Within LAK on r2SCAN geometries, an O atom (bonded to 4 In; 2.96 Å from the defect) at an O vacancy (charge 0; the missing O was bonded to 3 In and 1 Zn; nearest metals In at 2.0 Å, In at 2.2 Å, In at 2.5 Å, Zn at 3.3 Å and In at 3.5 Å) in amorphous In-Zn mixed oxide with a molar In-to-Zn ratio of 5:1 (remark: such values missed their lab check; a learned potential made the glass; it may ionize in a larger cell) is found to have a ¹⁷O quadrupolar coupling constant C_Q of -2.46 MHz. An O atom (bonded to 1 In and 2 Zn; to 1 In and 3 Zn without the defect; 3.26 Å from the defect) at interstitial H (charge -1; as a hydroxyl; nearest metals Zn at 2.3 Å, Zn at 2.4 Å, Zn at 2.5 Å, Zn at 2.5 Å and Zn at 2.5 Å) in amorphous In-Zn oxide (In:Zn = 1:3) was studied in HSE06 on r2SCAN geometries (remark: such values missed their lab check; a learned potential made the glass; it may ionize in a larger cell; metals trap two of the electrons, and in HSE06 such forms are almost never as stable as charge +1), where its ¹⁷O quadrupolar coupling constant C_Q equals 4.66 MHz. Within HSE06 on r2SCAN geometries, an O atom (bonded to 2 In and 2 Zn; 2.85 Å from the defect) at an O vacancy holding two H (charge 0; as two H on metals; the missing O was bonded to 1 In and 2 Zn; nearest metals Zn at 1.9 Å, In at 2.1 Å, Zn at 2.1 Å, Zn at 2.8 Å and Zn at 3.0 Å) in amorphous mixed oxide of indium, gallium and zinc in the atomic proportions 5:1:6 (remark: such values missed their lab check; a learned potential made the glass; includes a lasting rearrangement of the glass) is found to have a ¹⁷O quadrupolar coupling constant C_Q of 2.51 MHz. Within HSE06 on r2SCAN geometries, an O atom (bonded to 3 Ga; 2.90 Å from the defect) at an O vacancy (charge +2; the missing O was bonded to 1 In and 2 Ga; nearest metals Ga at 2.5 Å, In at 2.7 Å, In at 3.4 Å, Ga at 3.6 Å and Ga at 3.7 Å) in amorphous In-Ga mixed oxide with a molar In-to-Ga ratio of 1:5 (remark: such values missed their lab check; a learned potential made the glass; includes a lasting rearrangement of the glass) is found to have a ¹⁷O quadrupolar coupling constant C_Q of 4.54 MHz. An O atom (bonded to 4 In at 2.11 to 2.27 Å) (the lower in coupling of 2 such) in amorphous mixed oxide of indium, gallium and zinc in the atomic proportions 10:1:1 (pristine structure from quench run 5) was studied in HSE06 on r2SCAN geometries (remark: such values missed their lab check; a learned potential made the glass), where its ¹⁷O quadrupolar coupling constant C_Q equals 1.58 MHz. An O atom (bonded to 3 Ga; 3.84 Å from the defect) at interstitial H (charge +1; as a hydroxyl; nearest metals Ga at 2.3 Å, Zn at 2.3 Å, Ga at 2.7 Å, Ga at 3.0 Å and Ga at 3.6 Å) in amorphous Ga-Zn oxide (Ga:Zn = 5:1) was studied in LAK on r2SCAN geometries (remark: such values missed their lab check; a learned potential made the glass), where its ¹⁷O quadrupolar coupling constant C_Q equals 4.19 MHz. Within r2SCAN meta-GGA, an O atom (bonded to 1 In, 2 Ga and 1 Zn; 3.57 Å from the defect) at an O vacancy with one H 2.5 Å away (charge -1; as H on metal; the missing O was bonded to 2 In, 1 Ga and 1 Zn; the metals nearest to the vacant site are In at 1.8 Å, In at 1.9 Å, Ga at 2.3 Å, Zn at 2.5 Å and Zn at 3.7 Å) in amorphous In-Ga-Zn oxide (In:Ga:Zn = 1:3:2) (remark: such values missed their lab check; a learned potential made the glass; metals trap two of the electrons, and in HSE06 such forms are almost never as stable as charge +1; the sign means little, as η is near 1) is found to have a ¹⁷O quadrupolar coupling constant C_Q of 2.21 MHz and a η$_{Q}$ of 0.96. Within r2SCAN meta-GGA, an O atom (bonded to 2 In and 1 Ga; 3.80 Å from the defect) at interstitial H (charge -1; as a hydroxyl; nearest metals Zn at 2.4 Å, Ga at 2.5 Å, Ga at 2.5 Å, Ga at 2.6 Å and Zn at 3.3 Å) in amorphous mixed oxide of indium, gallium and zinc in the atomic proportions 2:1:3 (remark: such values missed their lab check; a learned potential made the glass; metals trap two of the electrons, and in HSE06 such forms are almost never as stable as charge +1; includes a lasting rearrangement of the glass) is found to have a ¹⁷O quadrupolar coupling constant C_Q of 5.10 MHz and a η$_{Q}$ of 0.30.